First-principles data

We ran HSE06 on Mn on Ti's site in tetragonal SrTiO3 [I4/mcm] (charge -2, spin 5/2, about Ci symmetry, nucleus: Mn with 6 O at 2.08 to 2.09 Å, part of the defect and with the most spin) (remark: transition-metal guests' couplings missed their lab check; some of the distortion may be the host's own; the orbital term is left out, and may be large) and found that its principal value of A(⁵⁵Mn) with the smallest absolute value is -156 MHz, its ⁵⁵Mn principal HFCC Aii (intermediate in magnitude) is -157 MHz, its strongest principal component of the manganese-55 hyperfine interaction is -157 MHz and its core contribution to the isotropic hyperfine coupling A_iso(⁵⁵Mn) is -232 MHz.